Calculated properties

Formula, System, Theory, Remark, "Solution energy per calcium atom from rock-salt CaO, releasing monoclinic ZrO2 [eV per Ca]"
a free-standing (100) film of 6 cation layers cut from polar orthorhombic (Pca21) ZrO2, "polar axis c, 1×2 cell, bare, doped with 1 Ca for Zr and 1 O vacancy per 51 Å² cell, dopants in the outermost cation layer", one-shot HSE06 on r²SCAN+rVV10 orbitals and geometries, not checked against measurements; the doped film is only metastable, -0.182